compound; space group; case; theory; remark; ⁹¹Zr dipolar hyperfine term T (A∥ = a_iso + 2T) [MHz]
monoclinic ZrO2; P21/c; Nb on Zr's site next to interstitial H, charge -1, spin 1/2, about C1 symmetry, nucleus: Zr with 7 O at 2.07 to 2.27 Å, 3.53 Å from the atom with the most spin; r2SCAN on HSE06 geometries; "hardly checked against measurements for such a metal; the isotropic part lacks core polarization; in a test radical the isotropic part was over 25% off the all-electron value"; 0.24